Calculated properties

formula, symmetry, system, experiment, theory, remark, result
HfWMn4, P-3m1, -, -, MACE-MPA-0 (machine-learned potential), -, bulk modulus B 202 GPa
A15 Mo3Pt, -, "+2% biaxial strain in the (001) plane, other dimensions held", -, r2SCAN meta-GGA, -, mean nearest-neighbour distance 2.587 Å; minimum distance from Mo to its nearest neighbors 2.495 Å; longest Mo–neighbour distance in the first coordination sphere 3.111 Å
Co5Fe, Cmmm, -, -, DFT (PBEsol), -, magnetization M 1.76 μB/atom
Cs3MoO3H3, R3, +2% uniaxial strain along [1-100], -, HSE06 hybrid DFT, doubtful: the cell's symmetry or starting geometry may have kept it from a lower structure, "E_strained − E_unstrained 1.151 meV per atom; uniaxial stress (+ tensile, − compressive) 0.407 GPa"
InAl7P2As6, Pm, -, -, HSE06 hybrid DFT, -, "a-axis lattice constant 6.952 Å; lattice parameter b 4.015 Å; cell length c 13.30 Å; crystallographic density D_x 3.702 g/cc; mean nearest-neighbour distance 2.425 Å; ∠(a, c) of the conventional cell 99.97 degrees"
WFe2Ni, P4/mmm, -, -, DFT (PBEsol), -, elastic stiffness constant C12 226.6 GPa; elastic stiffness constant C13 195.7 GPa; elastic stiffness constant C33 236.6 GPa; elastic stiffness constant C44 202.6 GPa; maximum spin magnetic moment on a single atom 0.987 μB; Poisson's ratio ν_H in the Hill approximation 0.278
V3In, P4/mmm, -, -, MACE-MPA-0 (machine-learned potential), -, bulk modulus B 138 GPa
rhombohedral Bi, -, +1.5% uniaxial strain along [11-20], "unstrained Bi (hexagonal axes, R-3m): a = 4.55 Å; unstrained Bi (rhombohedral, R-3m): density = 9.8 g/cm³ (298 K)", r2SCAN meta-GGA, -, a-axis lattice constant 4.536 Å; cell length c 12.27 Å; crystallographic density D_x 9.434 g/cc; mean nearest-neighbour distance 3.070 Å; minimum distance from Bi to its nearest neighbors 3.070 Å; longest Bi–neighbour distance in the first coordination sphere 3.624 Å
LaPd4Ga, Cmmm, -, -, r2SCAN meta-GGA, -, bulk modulus B 134 GPa
SrMoFeP2, I-4m2, -, -, DFT-LDA, doubtful: it relaxed to a cell whose proportions differ from the given one's by over 8%, magnetization M 0.32 μB/atom
Zn3CuSe4, P-43m, -, -, r2SCAN meta-GGA, "doubtful: the average over energy may be far from the value at the Fermi level itself, and can even change the other way", mean density of states in a window of roughly ±0.2 eV centred on E_F 0.608 states/eV per atom
GeSb2Te4, I-4m2, -, "GeSb2Te4 (layered tetradymite-like, R-3m): formation enthalpy = -79.14 kJ/mol (298 K, silver-saturated, extrapolated from 455-505 K, EMF of galvanic cells)", r2SCAN meta-GGA, -, formation energy per atom 0.01 eV atom⁻¹